Within HSE06+D3(BJ)//r2SCAN+rVV10, Mo2 supported on trimethylsilylated α-cristobalite SiO2(101) with OSiMe3 and OH surface densities of 2.4 and 2.4 nm⁻², respectively (lowest-energy structure found, unreacted with the surface) (remark: the same calculation in r2SCAN+rVV10 missed its lab check; an atom lies within the surface; may include a change of the surface itself; rests on an intact structure that is metastable against reacting with the surface) is found to have a binding energy per atom against isolated adatoms (positive if bound) of 1.13 eV and an energy to detach one atom as an isolated adatom of 2.27 eV.
Pt2 cluster on Cu(100) (lowest-energy structure found, unreacted with the surface) was studied in RPBE (remark: the same calculation in r2SCAN+rVV10 missed its lab check), where its binding energy per atom against isolated adatoms (positive if bound) equals 0.06 eV, its energy to detach one atom as an isolated adatom equals 0.13 eV, its energy per atom relative to the bulk metal equals 0.38 eV and its binding energy per atom against free atoms (positive if bound) equals 4.45 eV.
a 2-atom Pd cluster on bare θ-TaN(0001), ending in Ta (lowest form found, unreacted with the surface) was studied in r2SCAN+rVV10 (remark: this method missed its lab check; the program warned about an electronic state; the slab's magnetism may be an artefact), where its binding energy per atom against isolated adatoms (positive if bound) equals 0.00 eV, its energy to detach one atom as an isolated adatom equals -0.01 eV and its binding energy per atom against free atoms (positive if bound) equals 5.38 eV.
a cluster of 3 Ir atoms on the bare RuAl(110) surface (lowest-energy structure found, unreacted with the surface) was studied in RPBE (remark: the same calculation in r2SCAN+rVV10 missed its lab check), where its binding energy per atom against isolated adatoms (positive if bound) equals 0.42 eV, its energy to detach one atom as an isolated adatom equals 0.47 eV, its energy per atom relative to the bulk metal equals 0.80 eV and its binding energy per atom against free atoms (positive if bound) equals 5.73 eV.